MnPd<sub>6</sub>Ta (P4/mmm) / PBEsol+DMFT / highest long-lived on-site d-electron moment in the paramagnetic (PM) phase 4.118 Bohr magnetons / maximum equal-time d-shell moment 4.188 Bohr magnetons
Pt<sub>2</sub>Si<sub>2</sub>Zn (C2/m) / PBEsol / average volume per atom 15.9 Å³ per atom
COSe (R3m) / LDA / calculated minimum direct band gap 3.697 eV
Ga<sub>3</sub>SbSe<sub>4</sub>Te<sub>2</sub> (Cm) / r2SCAN / calculated minimum direct band gap 1.374 eV
Nb4O5 (P42/nmc), -1.6% biaxial strain in the (110) plane / r2SCAN / (110) out-of-plane strain 1.262 %
zirconium ditelluride (Pa-3) / r²SCAN+D3(BJ) / average volume per atom 30.1 Å³ per atom
ordered Zn<sub>0.5</sub>Hg<sub>0.5</sub>Se<sub>0.25</sub>Te<sub>0.75</sub> (P3m1) / Stillinger-Weber (force field) / compression modulus 49 GPa
2H delafossite silver aluminate, [11-20]–[1-100] shear strain: +1.2% / r2SCAN (remark: doubtful: two programs disagree under PBEsol) / hole conductivity effective mass (directional harmonic mean) 3.056 m₀
TaSn3SSe7 (P3m1), +1% biaxial strain in the (0001) plane / rVV10 / electronic density of states near the Fermi level (within about 0.4 eV) 0.274 states/eV per atom / E<sub>strain</sub> 1.891 meV per atom / mean in-plane stress (negative in compression) 1.129 GPa
zirconium triselenide, atomically thin sheet, in-plane ε<sub>xx</sub> = ε<sub>yy</sub> = +2.4% / PBEsol / ionization energy 5.45 eV
Pt<sub>2</sub>SSe<sub>5</sub>V (P3m1) / rVV10 / density ρ 7.526 g cm⁻³ / average nearest-neighbor distance ⟨d<sub>NN</sub>⟩ 2.537 Å / unit cell dimension a 3.709 Å / c lattice constant 16.08 Å / mean distance d<sub>avg</sub> of the 6 nearest atoms from the V site 2.577 Å
CdMn<sub>3</sub>Se<sub>2</sub>Te<sub>2</sub> (R3m), P = 0.5 GPa / HSE06 (remark: not the ground state) / total magnetic moment per atom 1.88 μB per atom
In<sub>2</sub>MgP<sub>2</sub> (P6<sub>3</sub>/mmc) / PET-OMAD-S (machine-learned potential) / compression modulus 60 GPa
AuS<sub>6</sub>ScSr<sub>2</sub> (Fm-3m) / HSE06 / calculated bandgap 0.00 eV
CdLi<sub>2</sub>Se<sub>2</sub>SiTe<sub>2</sub> (Fmm2) / PBEsol / min. optical phonon freq. at Γ (imag. as negative) 39.16 cm-1
In2CrTeO8 (Cmmm) / PBEsol / electronic density of states near the Fermi level (within about 0.4 eV) 0.202 states/eV per atom / spin polarization near the Fermi level 84.62 % / maximum spin magnetic moment on a single atom 1.969 Bohr magnetons
Cu<sub>3</sub>S<sub>4</sub>Zr (P-43m) / r2SCAN / average volume per atom 21.3 Å³ per atom
cubic Laves phase Co<sub>2</sub>Y (Fd-3m) / LDA / electronic density of states near the Fermi level (within about 0.2 eV) 1.417 states/eV per atom / maximum spin magnetic moment on a single atom 0.000 Bohr magnetons
BaBiN3 (Pm-3m) / r2SCAN / electronic density of states near the Fermi level (within about 0.2 eV) 1.106 states/eV per atom / Voigt–Reuss–Hill shear modulus 35.59 GPa / Young's modulus (Voigt–Reuss–Hill average) 95.21 GPa / stiffness matrix element C11 216.5 GPa / stiffness matrix element C12 38.32 GPa / stiffness matrix element C44 17.11 GPa
ordered MgZr<sub>0.5</sub>Ti<sub>0.5</sub>O<sub>3</sub> (R3), +2.4% biaxial strain parallel to (11-20) / r2SCAN / hole conductivity effective mass (directional harmonic mean) 1.932 m₀ / E<sub>strain</sub> 10.85 meV per atom / mean in-plane stress (negative in compression) 6.732 GPa
BaF<sub>6</sub>Os (R-3m), P = 10 GPa / LDA / maximum spin magnetic moment on a single atom 1.520 Bohr magnetons
AlNiRu (P3m1) / MS-B86bl (remark: doubtful) / average volume per atom 13.1 Å³ per atom
Au<sub>4</sub>HfScSi<sub>2</sub> (Amm2), -2.4% biaxial strain in (001), no Poisson relaxation / HSE06 / electronic density of states near the Fermi level (within about 0.2 eV) 0.206 states/eV per atom / E<sub>strain</sub> 23.44 meV per atom / mean in-plane stress (negative in compression) -9.606 GPa
Pb2CaB6O12 (R-3), -2.25% biaxial strain in the (0001) plane, other dimensions held / rev-vdW-DF2 / hole conductivity effective mass (directional harmonic mean) 1.532 m₀ / E<sub>strain</sub> 8.754 meV per atom / mean in-plane stress (negative in compression) -5.179 GPa